DFT results

With MACE-MPA-0 (machine-learned potential), we obtain for CdHgZnTe₃ (P3m1) a compression modulus of 37 GPa. Calculations on a neutral vacancy on the Ti sublattice in WTiC₂ (P-6m2) (32-atom host supercell) with r²SCAN+SOC yield a DOS within ~0.4 eV of EF of 0.318 states/eV per atom. Calculations on CdSiO₃ (R32) with AM05 (remark: doubtful) yield a hole eff. mass (directional harmonic avg.) of 1.287 mₑ. Calculations on the (010) surface of SnGe3Te4 (Cm) (8.4 Å film) with PET-OMAD-S (machine-learned potential) yield a surface energy per unit area of 0.31 J m-2. Calculations on an ordered Ge₀.₅Si₀.₅O₂(001) slab (P2₁) (film thickness 7.0 Å) with PET-OMat-S (machine-learned potential) yield a surface energy per unit area of 1.40 J m-2. Calculations on the (001) surface of TiO2 (Pnma) (13.5 Å film) with DFT (PBE) yield a calculated minimum vertical band gap of 2.727 eV. In experiments on bulk TiO2 (anatase, I41/amd), the smallest direct gap is 3.5 eV. With DFT-LDA, we obtain for a neutral vacancy on the O sublattice (next to 2 Nb and 1 Ti) in TiNbO₄ (Cmmm) (24-atom host supercell) a DOS within ~0.4 eV of EF of 0.392 states/eV per atom. With MACE-MPA-0+D3(BJ) (machine-learned potential), we obtain for LiCuHf₂Se₅ (Cmcm) an atomic volume of 21.0 Å3/atom. Calculations on a Bi atom occupying a Te lattice site in WMoSe₂Te₂ (P-6m2) (doped with 12.5% bismuth and biaxially strained by +1.2% in the (0001) plane) with r²SCANh yield a calculated energy gap between occupied and unoccupied states of 0.000 eV. With PET-OMat-S (machine-learned potential), we obtain for Li6VPO8 (Pm) a VRH shear modulus G of 39.78 GPa, an E_VRH of 99.41 GPa, a largest normal-mode wavenumber at the simulation cell's Brillouin-zone center of 978.4 cm-1, an excess enthalpy over a mechanical mixture of Pmn21 Li₃VO₄ and Pmn21 Li₃PO₄ of 2.140 meV atom⁻¹, a Poisson's ratio (Hill) of 0.249 and a polycrystalline longitudinal elastic wave velocity vl of 6.897 km s⁻¹. With HSE06 hybrid DFT, we obtain for a 2D form of SnTe₅ (remark: doubtful: this k-mesh is coarse for a metal) a vacuum work function of 4.88 eV. With PET-OMat-S (machine-learned potential), we obtain for an Ag₂CuSn(100) slab (Pmn2₁) (film thickness 6.9 Å) a surface energy per unit area of 0.64 J m-2. Calculations on Ge substituting for Si (site 2 of 2) in V6Ni16Si7 (Fm-3m) (1 in 7) with optB86b-vdW yield a DOS within ~0.4 eV of EF of 0.957 states/eV per atom, a DOS spin polarization near EF of 16.69 %, a total magnetization of the cell of 7.511 μB and a highest spin magnetic moment among all atomic sites of 0.938 μB. Calculations on CaZn₃F₈ (Pm-3m) with HSE06@PBE yield a calculated band-gap energy of 6.09 eV. Calculations on a Br atom occupying a S lattice site in SnPtSSe₃ (P3m1) (substituted fraction x = 1/4) with vdW-DF-C09 (remark: doubtful: it includes the strain energy of another functional's geometry) yield an energy of substitution of -0.18 eV. With DFT (PBEsol), we obtain for Pd₂Ni₂AuIn₅ (Pm) a DOS within ~0.4 eV of EF of 0.421 states/eV per atom.